Simulation summary

HSE12 run on CdPt5As (space group P4/mmm) (remark: without LO-TO splitting) finished: ω_max(Γ) = 236 cm-1
HSE06 hybrid DFT run on ordered Ba0.5Sr0.5Al2S2Se2 (space group C222), under 2 GPa finished: calculated electronic band gap = 4.41 eV
DFT (PBEsol) run on Li2SiS3 (space group Cmc21) finished: cell volume per atom = 19.2 Å³/atom
HSE06+BSE run on NaLa2TaO6 (space group P2_1/c) (remark: doubtful) finished: exciton binding energy (lowest direct state) = 0.974 eV, energy of the first bright exciton = 5.097 eV, RI at 589 nm (incl. excitons) = 2.122
BLYP run on Y4ZnGe3 (space group P4/mmm) finished: calculated electronic band gap = 0.00 eV
r2SCAN meta-GGA run on RhNiAl2 (space group Pmma) finished: E_f = -0.90 eV per atom
r²SCAN+SOC run on CaAu2AgZn2 (space group P-3m1), under biaxial strain of -2% in the (0001) plane finished: cell volume per atom = 18.8 Å³/atom
DFT-LDA run on ZrNb5N6 (space group R32) finished: density of states N(E) averaged over approximately E_F ± 0.4 eV = 0.317 states/eV per atom
DFT (PBEsol) run on Ca2Au (space group Cmce) (remark: without LO-TO splitting) finished: ω_max(Γ) = 178 cm-1
DFT (PBEsol) run on YGaF6 (space group R-3) finished: electron effective mass = 0.61 m_0
PET-MAD-S 1.6 (machine-learned potential) run on Sn5Pb4Si3 (space group P3m1), on the lattice of Sn5Ge4Si3 (remark: without LO-TO splitting) finished: ω_max(Γ) = 393 cm-1
HSE06 hybrid DFT run on Nb2GaC MAX phase (space group P63/mmc) finished: calculated electronic band gap = 0.00 eV
DFT (PBEsol) run on CaGd2InS (space group P4/mmm) (remark: not the ground state) finished: bulk modulus K = 55 GPa
r²SCAN+SOC run on Mg4Pt3AuAl2 (space group C2) finished: density of states N(E) averaged over approximately E_F ± 0.4 eV = 0.300 states/eV per atom
B3PW91 run on ordered GeS0.5Te0.5 (space group Cm) finished: calculated electronic band gap = 1.32 eV
DFT (PBEsol) run on Cs3RbCu2P2 (space group Pm) finished: cell volume per atom = 30.5 Å³/atom
DFT-LDA run on ordered Mg0.5Zn0.5Se (space group Pmc2_1) finished: E_f = -0.94 eV per atom
HSE06 hybrid DFT run on NbPt (space group P4/mmm), constrained to the NbRh lattice finished: density of states N(E) averaged over approximately E_F ± 0.2 eV = 0.539 states/eV per atom, average electron speed at the Fermi level = 7.093 10⁵ m/s
HSE06 hybrid DFT run on AgCuIn (space group I4mm), under biaxial strain of -4.5% in the (100) plane, other dimensions fixed finished: calculated electronic band gap = 0.00 eV
GAM run on ordered YSe0.5S0.5 (space group R3m) finished: E_f = -1.37 eV per atom
HSE06 hybrid DFT run on ZrPtIn (space group P-62m) finished: lowest zone-center optical phonon frequency (negative if imaginary) = 73.69 cm-1
PBEsol+SOC run on Co8N (space group Fm-3m), shear strain of +4.5% between the [001] and [110] directions finished: net spin moment = 1.26 μB per atom
DFT (PBEsol) run on KCu3O2 (space group P-3m1) finished: cell volume per atom = 18.2 Å³/atom
DFT (PBEsol) run on In6NP5 (space group Pmm2) (remark: without LO-TO splitting) finished: ω_max(Γ) = 490 cm-1